First-principles data

amorphous indium gallium zinc oxide with an atomic ratio of In:Ga:Zn = 2:3:1, In atom (bonded to 5 O at 2.05 to 2.23 Å), defect-free, melt-quenched sample 3 / LAK on r2SCAN geometries (remark: such values missed their lab check, which had only other elements; a learned potential made the glass) / ¹¹⁵In nuclear quadrupole coupling constant (C_Q) 174 MHz
clean (0001) surface of hexagonal La2O3, C atom (bonded to O and Mo, and to La of the surface) of intact adsorbed Mo(CO)6, adsorbate coverage of 0.83 per nm² / r2SCAN ΔSCF on r2SCAN+rVV10 geometries (remark: its lab check passed, but had no case like this; a bond of the surface opens; a little less sure, as it converged slowly) / C 1s core ionization energy (relative to the vacuum level of the surface with no adsorbate, calibrated using one experimental peak) 290.93 eV
cubic Rh (space group Fm-3m), random distribution of Sb on the Rh sublattice, defect-to-lattice-site ratio 12.0:100 / LDA on PBEsol geometries / electronic density of states at the Fermi energy, N(E_F) 1.2 states/(eV atom)
zinc-blende BN, N vacancy, spin-polarized, total moment 1 μB at charge state 0 and 0 μB at charge state -1 / HISS (remark: a lower electronic state was found; such values missed their lab check) / photoluminescence linewidth at 0 K for recombination of a valence-band hole with the defect in charge state -1 0.92 eV
Pt transport along the Σ11 (113)/[1-10] symmetric tilt grain boundary in face-centred cubic Ir / DFT-PBEsol (remark: the same calculation in r2SCAN missed its lab check) / diffusion barrier of the Pt_IrV_Ir pair along [1-10] 1.39 eV / diffusion barrier of the Pt_IrV_Ir pair along [33-2] 2.58 eV
amorphous indium gallium zinc oxide with an atomic ratio of In:Ga:Zn = 5:1:6, Zn atom (bonded to 4 O at 1.93 to 2.02 Å), defect-free, melt-quenched sample 7 / LAK on r2SCAN geometries (remark: such values missed their lab check; a learned potential made the glass) / C_Q(⁶⁷Zn) 25.9 MHz
gas-phase conversion of Mo(OH)3F3 to Mo(OH)4F2 via protonolysis by H2O with release of HF / transition-state theory with Eckart tunneling on PW6B95-D3(BJ)//ωB97X-D3(BJ) (remark: the same calculation in ωB97M-V missed its lab check on rates) / log10(k_∞/cm³ molecule⁻¹ s⁻¹) at 100 °C -20.6 / log10(k_∞/cm³ molecule⁻¹ s⁻¹) at 200 °C -19.2 / log10(k_∞/cm³ molecule⁻¹ s⁻¹) at 300 °C -18.3 / log10(k_∞/cm³ molecule⁻¹ s⁻¹) at 400 °C -17.6
gas-phase abstraction Ru(C2H5)Cp(CO)2 + O → Ru(C2H4)Cp(CO)2 + OH / ωB97M-V//ωB97X-D3(BJ) (remark: this method missed its lab check on transition metals' reaction enthalpies) / 298 K reaction enthalpy -46.9 kJ mol⁻¹ / Gibbs free energy change for the reaction at 100 °C and 1 bar -60.1 kJ mol⁻¹ / Gibbs free energy change for the reaction at 200 °C and 1 bar -64.0 kJ mol⁻¹ / Gibbs free energy change for the reaction at 300 °C and 1 bar -68.0 kJ mol⁻¹ / Gibbs free energy change for the reaction at 400 °C and 1 bar -72.2 kJ mol⁻¹